Computed values

AlCr$_3$Mo$_4$Nb$_8$ (Pm$\bar{3}$m, #221) (with the lattice vectors of Nb$_8$Ta$_3$AlMo$_4$) was studied in GGA-PBEsol, where its mean density of states in a window of roughly ±0.4 eV centred on E$_F$ equals 0.995 states/eV per atom.
BeHg$_3$STe$_3$ (Amm2, #38) was studied in HSE, where its calculated smallest direct gap equals 0.503 eV and its directionally averaged hole effective mass (harmonic mean) equals 0.128 m_e.
manganese selenide (MnSe) (P6$_3$/mmc, #194) was studied in TM (remark: not the ground state), where its mean density of states in a window of roughly ±0.2 eV centred on E$_F$ equals 0.573 states/eV per atom, its ⟨v$_F$⟩ equals 4.209 10⁵ m/s, its spin polarization near the Fermi level equals 20.93 % and its largest single-site spin moment (m$_{max}$) equals 4.029 μB.
xenon (Xe) (Im$\bar{3}$m, #229) was studied in LDA, where its conduction-band effective mass equals 0.33 m_e.